Computed values

1. ordered Hf$_{0.5}$Zr$_{0.5}$N (P4/mmm, No. 123), under uniaxial strain of +1% in the [100] direction: r2SCAN lowest zone-centre optic mode frequency (negative when imaginary) 174.5 1/cm
2. ordered Mg$_{0.5}$Cd$_{0.5}$S$_{0.5}$Se$_{0.5}$ (P3m1, No. 156), ε = +3.6% along [11$\bar{2}$0], all other strain components zero: PBEsol lowest zone-centre optic mode frequency (negative when imaginary) 50.00 1/cm, direction-averaged optical dielectric constant 5.481, long-wavelength index of refraction (isotropic average) 2.341
3. InGaNSb (Pmm2, No. 25): PBEsol lowest zone-centre optic mode frequency (negative when imaginary) 79.37 1/cm
4. NiCuAl$_{2}$ (P4/mmm, No. 123), -1% (001) biaxial strain: MACE-MPA-0 (machine-learned potential) lowest zone-centre optic mode frequency (negative when imaginary) 133.0 1/cm